DFT results

Fe2CoZnN (space group P4/mmm, tetragonal); r²SCAN; average net Bader charge per Fe atom 0.57 e; average net Bader charge per Co atom 0.32 e; average net Bader charge per Zn atom 0.02 e; average net Bader charge per N atom -1.48 e
CaRhGa6 (space group P4/mmm); r²SCAN; Vzz(Ca) 1.87 ×10²¹ V/m²; quadrupole asymmetry parameter for calcium 0.00; unsigned quadrupole coupling constant (QCC) of Ca 1.84 MHz; highest ν_NQR(Ca) 0.395 MHz; Vzz(Rh) 0.03 ×10²¹ V/m²
Ca6PtAg5 (space group Cmmm, orthorhombic); r²SCAN; imaginary part of the interband dielectric function at 3 eV 4.8; imaginary part of the interband dielectric function at 5 eV 3.9
Y5AsTe4 (space group I4/mmm, tetragonal); r²SCAN+rVV10; DOS(EF) 0.40 per eV per atom
Mg2NiI6 (space group P-31m, trigonal); r²SCAN+U+rVV10; energy separation to the next valence band of the same spin 0.00 eV
HfZrAl6 (space group I4mm, tetragonal); r²SCAN; plasma frequency ωp 4.56 eV; Fermi velocity vF (rms) 7.34 ×10⁵ m/s; ρ0λ product 18.4 ×10⁻¹⁶ Ω m²; lowest plasma frequency ωp 3.58 eV; Drude plasma energy (maximum over directions) 4.98 eV; best-axis ρλ 15.4 ×10⁻¹⁶ Ω m²
RaPdO3 (space group P63/mmc, hexagonal); r²SCAN; basal-plane hole effective mass 3.6 mₑ; c-axis hole mass mh,c 2.1 mₑ
K3Th2NpN6 (space group C2/m, monoclinic); r²SCAN; distance between the nearest neptunium and nitrogen atoms 2.15 Å; distance between the nearest thorium and nitrogen atoms 2.45 Å; distance between the nearest potassium and nitrogen atoms 2.90 Å
Ba2MgFe2B2P4O18 (space group P1, triclinic); r²SCAN+U; m*_DOS (electrons) 4.2 mₑ; effective conduction band density of states (300 K) 2.2e+20 cm⁻³; E(next same-spin CB) − E(lowest CB) 0.11 eV; energy separation to the opposite-spin conduction band minimum 0.30 eV; hole density-of-states effective mass 13 mₑ; effective density of states for holes at T = 300 K 1.2e+21 cm⁻³
Cu3Ti2Nb2O12 (space group C2/m, monoclinic); r²SCAN+U; atomic volume 10.9 Å3/atom
Na2BaOsO5 (space group Immm, orthorhombic); HSE; magnitude of the largest Os magnetic moment within atomic spheres 0.83 Bohr magnetons
Ti3TaSn2C2 (space group P3m1); r²SCAN; calculated E_gap with SO coupling 0.00 eV
Ca2Au15Sn2 (space group R-3m); r²SCAN; average Bader volume per Ca atom 14.4 Å³; average Bader volume per Au atom 20.7 Å³; average Bader volume per Sn atom 22.7 Å³
Ti6BAs2 (space group P-62m, hexagonal); r²SCAN (remark: metallic, and in good metals electrons carry most of the heat); ratio of bulk modulus to shear modulus 1.49; longitudinal wave speed cL 7.28 km s⁻¹; transverse acoustic velocity 4.33 km s⁻¹; vm 4.80 km s⁻¹; θ_Debye 582 K; glass limit of κ_lat 1.5 W/m-K
MnBr2F8 (space group P-1, triclinic); r²SCAN+rVV10 shifted to the HSE06 gap; static index of refraction (electronic only) 2.03; optical dielectric constant 4.12; index of refraction n for 589 nm light 2.23; Δn(λ → ∞) 0.827; birefringence at a wavelength of 589 nm 1.186; photon energy hν at the 1 per micron onset of direct absorption 2.74 eV
Cs2BeZrSe4 (space group Fddd); r²SCAN+rVV10; Vzz(Cs) 5.98 ×10²¹ V/m²; quadrupole asymmetry parameter for cesium 0.75; unsigned quadrupole coupling constant (QCC) of Cs 0.496 MHz; highest ν_NQR(Cs) 0.100 MHz; Vzz(Be) -0.076 ×10²¹ V/m²; quadrupole asymmetry parameter for beryllium 0.03
RbZnBe3F9 (space group P-6c2, hexagonal); r²SCAN; modulus of rigidity 23.6 GPa; Young's modulus (Y) 61.7 GPa; Poisson's ratio 0.31; mass density 3.10 g/cc; bulk modulus of elasticity 53.2 GPa; universal anisotropy 0.01
YNi2Ga (space group Pmma, orthorhombic); r²SCAN; imaginary part of the interband dielectric function at 3 eV 12; imaginary part of the interband dielectric function at 5 eV 7.5
C6H6NBr (space group P21/m, monoclinic); HSE; calculated bandgap 4.79 eV
MgPuN2 (space group C2/m, monoclinic); r²SCAN; effective mass of holes in the b direction 2.1 mₑ; effective hole mass parallel to a 13 mₑ; effective hole mass along the ab-plane normal 39 mₑ
Bi2S2BrCl (space group Pmm2, orthorhombic); r²SCAN+rVV10; atomic volume 29.0 Å3/atom
Hg2BeTe3 (space group Cmc21, orthorhombic); r²SCAN+rVV10 shifted to the HSE06 gap; calculated blueshift of the absorption onset from the bandgap 0.11 eV; photon energy hν at the 10 per micron onset of direct absorption 2.34 eV; linear absorption coefficient (direct transitions, 589 nm) 5.6 per μm; ideal solar cell efficiency for a 0.5 μm thick absorber with direct absorption only 29.6 %
MgNiI4 (space group P2/m); r²SCAN+U+rVV10; distance between the nearest nickel and iodine atoms 2.79 Å; distance between the nearest magnesium and iodine atoms 2.88 Å
SrPdIn2Si (space group I4mm, tetragonal); r²SCAN; Vzz(Sr) 4.84 ×10²¹ V/m²; quadrupole asymmetry parameter for strontium 0.00; unsigned quadrupole coupling constant (QCC) of Sr 35.7 MHz; highest ν_NQR(Sr) 5.95 MHz; Vzz(Pd) -5.62 ×10²¹ V/m²; quadrupole asymmetry parameter for palladium 0.00